{"formula": "gas-phase dissociative ionization e⁻ + IrCp(CO)(N2) → IrCp(CO) + N2⁺ + 2 e⁻", "xc": "B2GP-PLYP-D3(BJ)//ωB97X-D3(BJ)", "remark": "not checked against measurements; a ground state's spin is unsure", "reaction threshold energy from thermochemistry at 0 K [eV]": 17.21}
{"formula": "hydroxylated α-Al2O3(0001) with 15.3 bridging OH/nm²", "case": "reaction O-H* + AlMe3 → O-AlMe2* + CH4 (first ligand exchange), surface cell area 1.37 nm²", "xc": "HSE06-D3(BJ)//r2SCAN+rVV10", "remark": "r2SCAN+rVV10 missed its lab check on barriers", "ΔE‡ (from the adsorbed state) [eV]": 0.86, "transition-state energy relative to the separated reactants [eV]": -0.92, "reverse barrier height with respect to the products in their adsorbed state [eV]": 1.93}
{"formula": "the gas-phase dissociative ionization e⁻ + PhPO3H2 → C6H6O3P (SMILES [O]P(=O)(O)c1ccccc1) + H⁺ + 2 e⁻", "case": "parent molecule: phenylphosphonic acid", "xc": "PBE0-D3(BJ)//ωB97X-D3(BJ)", "remark": "not checked against measurements", "reaction threshold energy from thermochemistry at 0 K [eV]": 18.22}
{"formula": "Al7BN8", "sg": "Cm", "case": "aluminum-site indium, alloy with ordered site occupancy, 4b crystallographic site with 4 adjacent nitrogen atoms, 1.90 Å away on average", "xc": "HSE06", "remark": "a charge may not be stable; the carriers may be the host's own; the host's gap may be too narrow", "trap level Et − Ev (0/-) [eV]": 4.69, "trap depth Ec − Et (0/-) [eV]": 0.37, "trap level Et − Ev (-/2-) [eV]": 4.76, "trap depth Ec − Et (-/2-) [eV]": 0.29}
{"formula": "gas-phase dissociative ionization e⁻ + SnCl4(NMe3) → SnCl3(NMe3) + Cl⁺ + 2 e⁻", "xc": "B2GP-PLYP-D3(BJ)//ωB97X-D3(BJ)", "remark": "not checked against measurements", "reaction threshold energy from thermochemistry at 0 K [eV]": 16.16}
{"formula": "W", "sg": "Im-3m", "case": "dissolved Ag", "xc": "r2SCAN", "remark": "this method missed its lab check on differences between solutes", "Q_vac (equilibrium, from the most stable site) [eV]": 4.95}
{"formula": "the gas-phase dissociative electron attachment e⁻ + MoBr5 → MoBr4 + Br⁻", "xc": "r2SCAN-D4//ωB97X-D3(BJ)", "remark": "not checked against measurements", "reaction threshold energy from thermochemistry at 0 K [eV]": -1.91}
{"formula": "Ru(cyclo[CCHCHCHCH])(C2H5)(CO)2 adsorbed on Ru(10-11)", "xc": "optB88-vdW//rev-vdW-DF2", "remark": "the same calculation in rev-vdW-DF2 missed its lab check; a ligand is bound by another atom than usual; a pose with a barely broken bond is lower; some starts fell apart, so it may be short-lived", "ΔE_form (ref. Ru(s), CH4(g), H2O(g), H2(g)) [eV]": 7.19}
{"formula": "wurtzite aluminum nitride", "case": "nitrogen-site sulfur, defect charge +1, concentration 1e20 cm⁻³, carrier-phonon scattering not included", "xc": "PBEsol (partly with r2SCAN force constants) + T-matrix and Boltzmann transport", "remark": "the same calculation in r2SCAN missed its lab check on dopants that give free carriers; the defect's scattering is probably a little low", "mean phonon-defect scattering rate τ⁻¹ at a frequency of 2 THz [ns⁻¹]": 0.27, "mean phonon-defect scattering rate τ⁻¹ at a frequency of 3 THz [ns⁻¹]": 2.2, "mean phonon-defect scattering rate τ⁻¹ at a frequency of 4 THz [ns⁻¹]": 19, "mean phonon-defect scattering rate τ⁻¹ at a frequency of 6 THz [ns⁻¹]": 140, "mean phonon-defect scattering rate τ⁻¹ at a frequency of 8 THz [ns⁻¹]": 99, "mean phonon-defect scattering rate τ⁻¹ at a frequency of 12 THz [ns⁻¹]": 75}
{"formula": "bare (0001)-oriented cobalt surface", "case": "surface Co atom (bonded to 9 Co, and to B of the adsorbate; level with the adsorbate-free surface's top heavy atom; one of 3 alike) beside reacted BCl3 (split into BCl (on Co) and 2 × Cl (on Co)), 1.19 nm⁻² coverage", "xc": "PBEsol ΔSCF on r2SCAN+rVV10 geometries", "remark": "its lab check passed, but had no case like this; its calibration, in a metal, may not carry over; other products may be lower; about the mean of a spin-split line", "Fermi-referenced Co 2p3/2 XPS binding energy calibrated to a single measured peak [eV]": 778.22}
{"formula": "reaction GeH3(SH)(g) → GeH3(g) + SH(g)", "xc": "PBE0-D3(BJ)//ωB97X-D3(BJ)", "remark": "not checked against measurements", "BDE at 0 K [eV]": 3.27}
{"formula": "trigonal yttrium oxyfluoride", "case": "fluorine-site nitrogen", "xc": "G₀W₀@r2SCAN + r2SCAN relaxation energies", "remark": "an unsure finite-size correction; the carriers may be the host's own; a charge may not be stable; the host's gap may be too narrow; not converged with the cell's size; not checked against measurements", "trap level Et − Ev (4+/3+) [eV]": 1.26}
{"formula": "rhodium silicide", "sg": "Pnma", "case": "neutral vacant rhodium site, Rh chemical potential set to that of the pure element", "xc": "PBEsol on rescaled r2SCAN geometries", "remark": "not checked against measurements", "E_f [eV]": 2.9}
{"formula": "SiO2(101) surface (α-cristobalite) bearing 4.9 OH/nm² as single silanols", "case": "reaction O-Mo(NtBu)2(NMe2)* + H → O-Mo(NtBu)2(NMeCH2)* + H2 (hydrogen abstraction by a radical; following O-H* + Mo(NtBu)2(NMe2)2 → O-Mo(NtBu)2(NMe2)* + HNMe2; the grafted Mo is bonded to one O of the surface), surface cell area 1.63 nm²", "xc": "ωB97M-V//r2SCAN+rVV10", "remark": "not checked against measurements", "reactant adsorption energy (negative if bound) [eV]": 0.15, "reaction energy after desorption of the gaseous product, relative to the separated reactants [eV]": -0.72, "E_rxn with the gaseous product still adsorbed, relative to the separated reactants [eV]": -0.79, "energy of desorption of the gaseous product [eV]": 0.08}
{"formula": "oxygen–neon neutral-atom pair in isolation", "case": "lowest-lying state found, classical elastic scattering, repulsive part of the interaction, vs. relative kinetic energy", "xc": "scalar-relativistic Hartree-Fock", "remark": "not checked against measurements", "momentum-transport cross section for collisions at 100 eV [Å²]": 1.51, "momentum-transport cross section for collisions at 300 eV [Å²]": 0.817, "momentum-transport cross section for collisions at 1000 eV [Å²]": 0.354, "momentum-transport cross section for collisions at 3000 eV [Å²]": 0.127}
{"formula": "amorphous InGaZnO4 (a-InGaZnO4)", "case": "Ga atom (neighbours O at 1.85, 1.86 and 1.87 Å; nearest metal Zn at 2.87 Å; 3.91 Å from the defect) with the most spin in its sphere at an O vacancy (charge +1; the missing O was bonded to 2 Ga and 1 Zn; nearest metals Ga at 2.3 Å, Zn at 2.7 Å, Ga at 3.2 Å, Ga at 3.3 Å and Zn at 3.5 Å)", "xc": "LAK on r2SCAN geometries", "remark": "a learned potential made the glass; this form is never the stable one in HSE06", "s contribution to the local spin moment in the PAW sphere [electrons]": 0.071, "l = 1 projected spin population in the atom's PAW augmentation sphere [electrons]": 0.095, "net spin of d character in the atom's projector augmented-wave sphere [electrons]": 0.005}
{"formula": "gaseous SiH2(iPr)", "case": "name: dihydrido(isopropyl)silicon", "xc": "ωB97M-V//ωB97X-D3(BJ)", "Si 3p AO contribution to the excess-electron MO (optimized anion) [%]": 71, "Si 3s AO contribution to the excess-electron MO (optimized anion) [%]": 17, "H 1s AO contribution to the excess-electron MO (optimized anion) [%]": 6, "C 2p AO contribution to the excess-electron MO (optimized anion) [%]": 4, "r_rms of the extra electron's orbital in the relaxed anion [angstrom]": 1.9}
{"formula": "excess boron atom in a-MoN", "case": "zero-point energy omitted, average of the model structures", "xc": "r2SCAN", "remark": "not checked against measurements; a learned potential made the glass", "solution energy at the most stable site (per atom, from α-rhombohedral B) [eV]": -0.74}
{"formula": "SiGe", "sg": "F-43m", "case": "knocked-on silicon atom, T = 0 K, N = 144 atoms, CN = 4 (Ge), PKA direction [1 1 0.17], 28° off the PKA→Ge bond vector, impact parameter b = 0.5 Å to Si 3.9 Å ahead", "xc": "r2SCAN molecular dynamics", "maximum PKA displacement at a recoil energy of 42.8 eV [angstrom]": 7.28}
{"formula": "fifth transition state in the aqueous cleavage of the Si-N bond of Si(NH2)2F-NHSiH3 (a cluster model of silicon nitride) by F⁻", "case": "6 further explicit waters, etchant at 1 mol/L, associative path; at this point: Si-F forms and H transfer", "xc": "ωB97M-V/SMD//B3LYP-D4", "WBI(Si–N_leaving)": 0.70, "IAO charge on the central Si atom [e]": 1.82, "partial charge on the leaving nitrogen from intrinsic atomic orbital analysis [e]": -1.20, "Wiberg bond order of the Si–F bond being formed": 0.11}
{"formula": "amorphous Ta2O5 with 4.7 OH per nm²", "case": "reaction O-H* + MoOCl4 → O-MoCl4(OH)*, 1.27 nm² cell", "xc": "r2SCAN+rVV10", "remark": "one patch of a glass that a learned potential made; the slab has a lower form", "H-O distance of the bond formed in the reaction, in the product geometry [angstrom]": 1.01, "Mo-O distance of the bond formed in the reaction, in the product geometry [angstrom]": 1.75}
{"formula": "Mo(NH)Cl on Mo/N-terminated β-Mo2N(001)", "xc": "rev-vdW-DF2", "nearest-neighbor distance from adsorbate Mo to surface Mo [angstrom]": 2.66, "closest Cl(ads)–Mo(surf) contact [angstrom]": 2.54, "closest N(ads)–Mo(surf) contact [angstrom]": 2.05, "internal Mo-Cl bond length of the adsorbate [angstrom]": 2.37, "internal Mo-N bond length of the adsorbate [angstrom]": 1.86, "internal N-H bond length of the adsorbate [angstrom]": 1.02}
{"formula": "*Al(CH3)BrCl → *Al(CH3)Cl + *Br on the Al/Sc-terminated Al3Sc(111) facet", "xc": "harmonic transition-state theory on r2SCAN+rVV10//rev-vdW-DF2", "remark": "the same calculation in rev-vdW-DF2 missed its lab check on barriers", "log10 of the forward rate coefficient in s⁻¹ at 200 °C": 10.9, "log10 of the forward rate coefficient in s⁻¹ at 300 °C": 11.1, "log10 of the forward rate coefficient in s⁻¹ at 400 °C": 11.3, "log10 of the backward rate constant in site⁻¹ s⁻¹ at 300 °C and unit coverages": 9.0, "log10 of the reaction probability per incident gas molecule at 300 °C": 0.0}
{"formula": "interstitial hydrogen in amorphous indium gallium zinc oxide (In:Ga:Zn = 3:1:1)", "case": "mean value over samples", "xc": "HISS", "remark": "a learned potential made the glass; not checked against measurements; some of its traps are shallow in r2SCAN, and may ionise in a larger cell", "(+1/-1) charge transition level below the conduction band minimum, between the most stable site of each charge state [eV]": -0.47}
{"formula": "amorphous In-Ga-Zn-O (In:Ga:Zn = 2:1:1)", "case": "O atom (bonded to 2 In, 1 Ga and 1 Zn at 1.85 to 2.65 Å), quenched, defect-free, sample ID 6", "xc": "r2SCAN", "remark": "such values missed their lab check; a learned potential made the glass", "NQCC C_Q for ¹⁷O [MHz]": 3.66, "quadrupolar asymmetry": 0.38}
{"formula": "Ti-substituted In2O3 (Ia-3, 6.25% of the In sublattice, dopant concentration 1.9×10²¹ cm⁻³)", "case": "periodic supercell, dopant charge state q = 0, site next to 6 O, undoped r2SCAN cell parameters, site point group 2, SOC not included", "xc": "HSE06 on r2SCAN geometries", "remark": "this method missed its lab check; another form is close in energy, and other methods may prefer it", "computed dopant-induced band-gap change ΔEg between host-derived band edges [eV]": 0.002}
{"formula": "gas-phase dissociative electron attachment e⁻ + Al(SiMe3)Cl → Al(SiMe3)⁻ + Cl", "xc": "B2GP-PLYP-D3(BJ)//ωB97X-D3(BJ)", "remark": "not checked against measurements", "reaction threshold energy from thermochemistry at 0 K [eV]": 3.50}
{"formula": "diamond cubic silicon", "sg": "Fd-3m", "case": "complex of nitrogen at an interstitial site and nitrogen at an interstitial site, lowest-energy structure taken separately for each charge", "xc": "r2SCAN", "lowest eigenvalue of the elastic dipole tensor in charge state 0 (positive for lattice expansion) [eV]": -3.9, "P2 (q = 0), elastic dipole tensor eigenvalue with P1 ≤ P2 ≤ P3 (positive for expansion) [eV]": 5.8, "P1 in the 0 charge state (elastic dipole principal values ordered P1 ≥ P2 ≥ P3, positive for dilatation of the crystal) [eV]": 22.4}
{"formula": "gas-phase reaction Ga(MeCp) → Ga + MeCp", "xc": "a collision-limit estimate on PBE0-D3(BJ)", "remark": "not checked against measurements", "log10 of an upper bound on the high-pressure rate constant in s⁻¹ at 200 °C": -20.0, "log10 of an upper bound on the high-pressure rate constant in s⁻¹ at 300 °C": -13.5, "log10 of an upper bound on the high-pressure rate constant in s⁻¹ at 400 °C": -9.0}
{"formula": "CH2CHCHCH2O* + O* → CH2CHCHCHO* + OH* step on the (111) surface of Rh", "xc": "rev-vdW-DF2", "remark": "this method missed its lab check; a lower path, on which other bonds change too, may exist; only an estimate, as no saddle converged", "activation energy relative to the separately adsorbed reactants [eV]": 1.22}
{"formula": "unsupported (111) nanosheet comprising 5 cationic layers of orthorhombic Pca21-HfO2", "case": "bulk P along [001], 1 surface oxygen per face per 45 Å² cell replaced, each by 2 fluorine atoms", "xc": "r2SCAN+rVV10", "remark": "not checked against measurements", "polar displacement at the film centre normalised to bulk, projected on the bulk polarisation direction [%]": 72, "magnitude of the in-plane cation–anion polar displacement at the film center [angstrom]": 0.210, "cation off-centring towards the positive face, measured relative to the anions at the film centre [angstrom]": 0.064}
{"formula": "MgIn3 intermetallic", "sg": "Pm-3m", "xc": "PBEsol", "remark": "not checked against measurements", "spin-summed Fermi surface area [Å⁻²]": 32.8, "⟨vF⟩ [×10⁵ m/s]": 14.5, "electronic density of states at the Fermi energy, N(EF) [states/(eV atom)]": 0.352}